DFT results

lithium americium oxide (Li7AmO6) (R3) | r2SCAN | hole mass (in the ab plane) 24 m_e | hole mass (along c) 6.2 m_e